First-principles data

(010) MgHg₂Te₃ surface (Imm2), 13.8-Å-thick slab; HSEsol (remark: doubtful: it includes the strain energy of another functional's geometry); surface energy: 0.18 J/m²
AlNbC2 (R-3m); HSE06 (remark: doubtful: it includes the strain energy of another functional's geometry); energy of formation: -0.12 eV per atom
SrRu₂P₂ (I4/mmm), point defect Ru_P×, 25-atom simulation cell; r2SCAN; density of states within about 0.4 eV of the Fermi level: 0.599 states/eV per atom
Nb₁₂Ga₆B₅C (P3̄1m); optB88-vdW (remark: doubtful: it includes the strain energy of another functional's geometry); energy of mixing from Nb2GaC and Nb2GaB in the P63/mmc structure: -8.291 meV/atom
(100) Cs₂AgAuCl₆ surface (I4/mmm), 3.6-Å-thick slab; HISS+SOC; calculated band gap: 3.21 eV
GaSiTe4 (I-4), Zn substituting for Ga, 1 in 8; LDA; density of states within about 0.4 eV of the Fermi level: 0.619 states/eV per atom
CaSb₂F₁₂ (P1̄), two-dimensional crystal, layer count 2; HISS+SOC; electron affinity: 4.75 eV
NaBa₂RuO₆, (110)-oriented slab, ~12 Å thick, outermost O replaced by S; PBEsol; work function: 4.82 eV
LiTaNb₂O₈ (P1̄); PBEsol; static permittivity: 33.3
YHfP₂ (R3̄m); r2SCAN; energy of formation: -1.65 eV per atom
Sr2Ag3Zn (Fmmm), Hf substituting for Sr (next to 8 Ag and 4 Zn), 1 in 12; BEEF-vdW; density of states within about 0.4 eV of the Fermi level: 0.575 states/eV per atom
(112̄0) TaTi₂O₆ surface (P3̄1m), 5.0-Å-thick slab; PBEsol+SOC; ionization potential: 4.35 eV
Ga2SeS (P-6m2), Ge substituting for Ga (site 2 of 4), 1 in 24; HSE12; calculated gap between filled and empty levels: 0.385 eV; largest spin moment on one atom: 0.172 μB
NaScP₂S₆ (Fdd2), point defect Ge_P, with 12.5% germanium; r2SCAN; lattice constant a: 8.238 Å; lattice constant b: 11.33 Å; lattice constant c: 21.88 Å; mean distance from the doped site to its 4 nearest neighbours: 2.249 Å; change in volume per atom: 0.617 %
Ba₈Pt₃S (R3̄m), point defect Sr_Ba (next to 2 Pt and 1 S), with 3.12% strontium; r2SCAN; lattice constant a: 9.189 Å; lattice constant c: 22.77 Å; mean distance from the doped site to its 3 nearest neighbours: 3.061 Å; change in volume per atom: -0.641 %
Mo₃C₂Si (P6₃/mmc), point defect Nb_Mo (6-fold site), on 1 of 24 sublattice sites; r2SCAN (remark: doubtful: the cells may differ in a second way, such as a distortion that only some of them made, so their differences needn't come from the stated change); lattice constant a: 3.097 Å; lattice constant c: 17.30 Å; mean distance from the doped site to its 6 nearest neighbours: 2.200 Å; change in volume per atom: 0.167 %